Simulation summary

Li6O2Te(001) (Pbam) by DFT-r2SCAN (remark: from the mean of two faces 1.5 eV apart) -> semilocal ionisation energy 4.33 eV, semilocal electron affinity 1.78 eV
AlInHgS4(100) (I-4) by r2SCAN+rVV10 (remark: a learned potential puts a cut that couldn't be used 0.06 J/m² lower) -> semilocal ionisation energy 7.12 eV, semilocal electron affinity 4.93 eV
TiPbO4(010) (Cmmm) by r2SCAN+rVV10 (remark: the crystal distorts in a learned potential) -> semilocal ionisation energy 7.41 eV, semilocal electron affinity 6.12 eV
L21 TiFe2Si(110) by r2SCAN+rVV10 -> semilocal ionisation energy 4.53 eV, semilocal electron affinity 3.73 eV
InBiLu2S6(001) (C2/m) by r2SCAN+rVV10 -> semilocal ionisation energy 6.70 eV, semilocal electron affinity 4.70 eV
SnCaF6(11-20) (P-31c), against: CdTe by r2SCAN+rVV10 (remark: about 0.8 eV more on a face of like energy) -> semilocal ionisation energy 10.63 eV, semilocal electron affinity 4.34 eV
PKU-5 (Al4B6O15), (11-20) surface by r2SCAN+rVV10 (remark: from the mean of two faces 0.8 eV apart; a learned potential puts a cut that couldn't be used 0.29 J/m² lower) -> semilocal ionisation energy 8.48 eV, semilocal electron affinity 1.96 eV
LiTlBa2Mg4W2O24P4(001) (C2), against: GaN by r2SCAN+rVV10 -> semilocal ionisation energy 9.75 eV, semilocal electron affinity 6.82 eV
lanthanum orthoborate(01-18) (R-3c), atoms: as cut by r2SCAN+rVV10 -> semilocal ionisation energy 5.58 eV, semilocal electron affinity 0.44 eV
GeSO7Se(0001) (P-3) by r2SCAN+rVV10 -> semilocal ionisation energy 9.93 eV, semilocal electron affinity 6.19 eV
CrWO6 (C2/m), (001) surface by r2SCAN+rVV10 -> semilocal ionisation energy 8.95 eV, semilocal electron affinity 7.67 eV
AlGa2F7(001) (Cmcm) by r2SCAN+rVV10 -> semilocal ionisation energy 7.75 eV, semilocal electron affinity 3.50 eV
Li2Cs2SeS(110) (Pmma), atoms: as cut by DFT-r2SCAN -> semilocal ionisation energy 4.24 eV, semilocal electron affinity 1.33 eV
ReZnO3F3(010) (Pmn21) by r2SCAN+rVV10 -> semilocal ionisation energy 8.96 eV, semilocal electron affinity 5.40 eV
thallic arsenate(112) (Cmcm) by r2SCAN+rVV10 (remark: about 0.7 eV more on a face of like energy; a learned potential puts a cut that couldn't be used 0.05 J/m² lower) -> semilocal ionisation energy 7.98 eV, semilocal electron affinity 6.88 eV
La4Si2AsO8Cl (P21/m), (100) surface by r2SCAN+rVV10 (remark: about 0.7 eV less on a face of like energy) -> semilocal ionisation energy 4.23 eV, semilocal electron affinity 1.85 eV